Calculated properties

We ran r²SCAN on LaGdZn6Si3 (space group P-6) and found that its La 5d PDOS at EF (states/eV/La atom) is 0.25, its La 4f PDOS at EF (states/eV/La atom) is 0.041, its Gd 5d PDOS at EF (states/eV/Gd atom) is 0.31, its Gd 4f PDOS at EF (states/eV/Gd atom) is 0.024, its Zn 3d PDOS at EF (states/eV/Zn atom) is 0.004 and its Si 3p PDOS at EF (states/eV/Si atom) is 0.062.
When Mg₄Pd₃Pt (space group #166) is calculated with r²SCAN, the Pd 4d PDOS at EF (states/eV/Pd atom) is 0.21 and the Pt 5d PDOS at EF (states/eV/Pt atom) is 0.24.